Simulation summary

At the HSE06+SOC level, hole-type charge carriers in lead titanium oxide Pb$_3$TiO$_6$ in Cmc2$_1$ shows an absolute Seebeck coefficient S(T = 900 K) at doping level N = 1e+18 cm⁻³ of 722 uV/K, an absolute Seebeck coefficient S(T = 900 K) at doping level N = 1e+19 cm⁻³ of 524 uV/K, an absolute Seebeck coefficient S(T = 900 K) at doping level N = 1e+20 cm⁻³ of 326 uV/K and an absolute Seebeck coefficient S(T = 900 K) at doping level N = 1e+21 cm⁻³ of 129 uV/K.
At the r2SCAN+rVV10 level, orthorhombic CuGeO3 in Pmma shows a r.m.s. amplitude of vibration of oxygen parallel to the a axis at 298 K of 0.123 Å, a root-mean-square displacement of oxygen atoms along b at 298 K of 0.073 Å and a √⟨u_c²⟩ of O at 298 K of 0.102 Å.
According to r2SCAN+rVV10, ordered In$_{0.75}$Al$_{0.25}$Sb in P$\bar{4}$3m has an average linear CTE at 100 K of 2.4 ppm/°C, an average linear CTE at 200 K of 4.5 ppm/°C, an average linear CTE at room temperature of 5.1 ppm/°C, an average linear CTE at 400 K of 5.3 ppm/°C, an average linear CTE at 500 K of 5.5 ppm/°C and an average linear CTE at 700 K of 5.5 ppm/°C.
At the r2SCAN+U level, BaNiO2 in Cmcm (300 K) shows a frequency at which the normalised accumulated lattice thermal conductivity reaches 50% of 188 cm^-1 and a frequency at which the normalised accumulated lattice thermal conductivity reaches 90% of 390 cm^-1.
According to r2SCAN+rVV10, Tm(OH)$_2$Cl in P2$_1$/m (at 300 kelvin) has an intragrain lattice thermal conductivity along a for a grain size of 100 nm of 3.6 W/m·K, a lattice thermal conductivity κ$_L$ of an individual 100 nm crystallite along the b axis of 6.5 W/m·K and a lattice thermal conductivity along the c axis within a single 100 nm grain of 1.9 W/m·K.
At the r2SCAN+SOC level, HgGaSbTe in R3m (remark: The undoped crystal's own electrons and holes change the coefficient by 10 μV/K or more up to 10¹⁸ per cm³ at 300 K, up to 10¹⁹ at 600 K and up to 10²⁰ at 900 K, and the second set's often at heavier doping and lower temperature too. Those values, of which some even have their sign reversed, hang on the gap, and on giving electrons and holes the same relaxation time. r2SCAN can close a real gap. HSE06 gives these bands a gap of 0.01 eV) shows an intrinsic Seebeck coefficient along the a axis at room temperature of -58 uV/K, an intrinsic Seebeck coefficient along the a axis at 600 K of -80 uV/K, an intrinsic Seebeck coefficient along the a axis at 900 K of -108 uV/K, a Seebeck coefficient along c at zero doping and T = 300 K of -1 uV/K, a Seebeck coefficient along c at zero doping and T = 600 K of -8 uV/K and a Seebeck coefficient along c at zero doping and T = 900 K of -46 uV/K.
At the DFT (r2SCAN) level, ordered MgSn$_{0.5}$Si$_{0.5}$N$_2$ in I$\bar{4}$2m (at 600 kelvin) shows a median mean free path (MFP) of heat-conducting phonons of 67 nm, a median group velocity of heat-carrying phonons of 4.2 km s⁻¹ and a median phonon scattering time for heat-carrying modes of 13 ps.
At the DFT (r2SCAN) level, Zr2Pt2AlBi in I-42d shows a first moment of the normalized zirconium partial phonon density of states of 181 cm^-1, a first moment of the normalized platinum partial phonon density of states of 116 cm^-1, a first moment of the normalized aluminum partial phonon density of states of 265 cm^-1 and a first moment of the normalized bismuth partial phonon density of states of 109 cm^-1.
According to DFT (r2SCAN), BaSnTeO6 in P-31c (at 300 K) has a cubic-to-harmonic force ratio in percent at classical thermal displacements of 13, a 4ph percentage of the scattering rate of heat-carrying modes of 7 and a Wigner coherence term as a percentage of total κ$_L$ of 4.
At the r2SCAN+SOC level, the zinc oxide ZnO in R3m (remark: The undoped crystal's own electrons and holes change the coefficient by 10 μV/K or more up to 10¹⁸ per cm³ at 900 K, and the second set's often at heavier doping and lower temperature too. Those values hang on the gap, and on giving electrons and holes the same relaxation time. r2SCAN usually makes a gap too narrow. HSE06 gives these bands a gap of 2.47 eV) shows a Seebeck coefficient at zero doping and 900 K with 1/τ(E) ∝ DOS(E) of -632 uV/K.
At the DFT (r2SCAN) level, double perovskite Sr$_2$YBiO$_6$ (at 600 kelvin) shows an a-axis phonon thermal conductivity κ$_{ph}$ of 1.9 W/m·K, a lattice contribution to the b-axis thermal conductivity of 1.8 W/m·K and a lattice thermal conductivity along the c axis of 1.9 W/m·K.
According to r2SCAN+U+rVV10 and HSE06, CdI2-type VI$_2$ has an ε$_{inf}$ of 4.51, a lattice contribution to the static dielectric constant of 0.81, a refractive index of 2.12, an optical birefringence of 0.216, a reflectance R (hν < E$_g$) of 0.129 and an electronic polarizability of 12.6 Å³ per formula unit.